Calculated properties

## LaZn (space group #62)
DFT (r2SCAN) results
mean Bader atomic volume of lanthanum: 27.1 Å³
mean Bader atomic volume of zinc: 25.5 Å³

## SmZn12 (space group #139)
DFT (r2SCAN) results
mean Bader atomic volume of samarium: 18.9 Å³
mean Bader atomic volume of zinc: 14.9 Å³

## CaCu2Ga (space group P63/mmc)
DFT (r2SCAN) results
mean Bader atomic volume of calcium: 15.2 Å³
mean Bader atomic volume of copper: 19.3 Å³
mean Bader atomic volume of gallium: 21.6 Å³

## BiI3 (bismuth triiodide) (space group #162)
r2SCAN+rVV10 results
mean Bader atomic volume of bismuth: 24.3 Å³
mean Bader atomic volume of iodine: 48.9 Å³

## Nb2MoSe2S4 (space group Cm)
r2SCAN+rVV10 results
mean Bader atomic volume of niobium: 12.6 Å³
mean Bader atomic volume of molybdenum: 13.9 Å³
mean Bader atomic volume of selenium: 23.9 Å³
mean Bader atomic volume of sulfur: 23.3 Å³

## Ta2Pt2GaAl (space group #6)
DFT (r2SCAN) results
mean Bader atomic volume of tantalum: 15.0 Å³
mean Bader atomic volume of platinum: 28.6 Å³
mean Bader atomic volume of gallium: 15.1 Å³
mean Bader atomic volume of aluminum: 7.0 Å³

## Mg5NiAg6 (space group #71)
DFT (r2SCAN) results
mean Bader atomic volume of magnesium: 6.2 Å³
mean Bader atomic volume of nickel: 14.3 Å³
mean Bader atomic volume of silver: 26.8 Å³

## Sc5Ge2Sb2 (space group #64)
DFT (r2SCAN) results
mean Bader atomic volume of scandium: 12.3 Å³
mean Bader atomic volume of germanium: 29.5 Å³
mean Bader atomic volume of antimony: 38.8 Å³

## PH2F3 (space group #36)
r2SCAN+rVV10 results
mean Bader atomic volume of phosphorus: 4.1 Å³
mean Bader atomic volume of hydrogen: 8.2 Å³
mean Bader atomic volume of fluorine: 14.8 Å³

## CuNi2Mn3(PO4)6 (space group #1)
r2SCAN+U results
mean Bader atomic volume of copper: 8.4 Å³
mean Bader atomic volume of nickel: 10.1 Å³
mean Bader atomic volume of manganese: 6.6 Å³
mean Bader atomic volume of phosphorus: 2.8 Å³
mean Bader atomic volume of oxygen: 14.3 Å³

## Y3Ag3Ga8 (space group Immm)
DFT (r2SCAN) results
mean Bader atomic volume of yttrium: 16.4 Å³
mean Bader atomic volume of silver: 19.9 Å³
mean Bader atomic volume of gallium: 19.3 Å³

## Cs3Bi2I3Cl6 (space group #164)
r2SCAN+rVV10 results
mean Bader atomic volume of cesium: 42.6 Å³
mean Bader atomic volume of bismuth: 21.3 Å³
mean Bader atomic volume of iodine: 48.7 Å³
mean Bader atomic volume of chlorine: 38.1 Å³

## CaLaAgSe3 (space group P21/m)
r2SCAN+rVV10 results
mean Bader atomic volume of silver: 19.7 Å³
mean Bader atomic volume of calcium: 14.8 Å³
mean Bader atomic volume of lanthanum: 21.5 Å³
mean Bader atomic volume of selenium: 34.7 Å³

## SrY3Fe (space group #221)
DFT (r2SCAN) results
mean Bader atomic volume of strontium: 26.1 Å³
mean Bader atomic volume of yttrium: 29.7 Å³
mean Bader atomic volume of iron: 48.2 Å³

## BaAg2SiSe2S2 (space group C2)
r2SCAN+rVV10 results
mean Bader atomic volume of silver: 21.6 Å³
mean Bader atomic volume of barium: 26.4 Å³
mean Bader atomic volume of silicon: 6.8 Å³
mean Bader atomic volume of selenium: 30.9 Å³
mean Bader atomic volume of sulfur: 27.6 Å³

## Co5Al (space group #65)
DFT (r2SCAN) results
mean Bader atomic volume of cobalt: 12.4 Å³
mean Bader atomic volume of aluminum: 5.6 Å³

## TaNbRhAu (space group #99)
DFT (r2SCAN) results
mean Bader atomic volume of tantalum: 15.0 Å³
mean Bader atomic volume of niobium: 15.3 Å³
mean Bader atomic volume of rhodium: 17.3 Å³
mean Bader atomic volume of gold: 19.8 Å³

## Ru(SO4)2 (space group #12)
r2SCAN+rVV10 results
mean Bader atomic volume of ruthenium: 11.9 Å³
mean Bader atomic volume of sulfur: 3.7 Å³
mean Bader atomic volume of oxygen: 14.8 Å³

## C10H21Br2N3 (space group #4)
r2SCAN+rVV10 results
mean Bader atomic volume of carbon: 9.5 Å³
mean Bader atomic volume of hydrogen: 6.1 Å³
mean Bader atomic volume of nitrogen: 11.0 Å³
mean Bader atomic volume of bromine: 44.0 Å³

## Sn4Sb2AsSe (space group #42)
r2SCAN+rVV10 results
mean Bader atomic volume of tin: 24.4 Å³
mean Bader atomic volume of antimony: 30.8 Å³
mean Bader atomic volume of arsenic: 27.9 Å³
mean Bader atomic volume of selenium: 30.1 Å³

## MgV2O4 (space group #1)
r2SCAN+U results
mean Bader atomic volume of magnesium: 5.1 Å³
mean Bader atomic volume of vanadium: 8.0 Å³
mean Bader atomic volume of oxygen: 13.4 Å³

## Hf2TiIn (space group P4/mmm)
DFT (r2SCAN) results
mean Bader atomic volume of hafnium: 20.3 Å³
mean Bader atomic volume of titanium: 15.1 Å³
mean Bader atomic volume of indium: 26.6 Å³

## InGa2F9 (space group P321)
DFT (r2SCAN) results
mean Bader atomic volume of indium: 11.8 Å³
mean Bader atomic volume of gallium: 6.4 Å³
mean Bader atomic volume of fluorine: 14.1 Å³

## Ca2Mg3Ir2 (space group #12)
DFT (r2SCAN) results
mean Bader atomic volume of calcium: 14.9 Å³
mean Bader atomic volume of magnesium: 9.9 Å³
mean Bader atomic volume of iridium: 45.6 Å³